When C substituting for Si at the coincidence interface of C54 TiSi2(001) with Si-terminated 3C-SiC(111) (substituting for Si 2.0 Å from the interface plane, one solute atom per 0.59 nm², matched at 3:7 surface cells, rotated by 10.7°, SiC strained by 1.6% and 1%, with a the shortest axis and c the longest) is calculated with DFT-r2SCAN (remark: not checked against measurements; an idealized interface, with no sites tried inside the SiC; the solute relaxes over 1 Å off that site), the segregation energy from its most stable form, off the lattice sites beside an empty Si site, in bulk TiSi2 (negative if bound) is -1.49 eV.